DFT results

Task: estimate the HSE06 on r2SCAN geometries result for an O atom (bonded to 1 In and 2 Ga; 2.89 Å from the defect) at an O vacancy holding one H (charge -1; as H on metal; the missing O was bonded to 2 In and 2 Ga; nearest metals Ga at 1.9 Å, Ga at 2.4 Å, In at 2.5 Å, In at 2.6 Å and In at 2.7 Å) in non-crystalline In-Ga oxide of metal composition In:Ga = 1:2 (remark: such values missed their lab check; a learned potential made the glass; metals trap two of the electrons, and in HSE06 such forms are almost never as stable as charge +1).
Answer: quadrupole coupling C_Q of ¹⁷O 5.91 MHz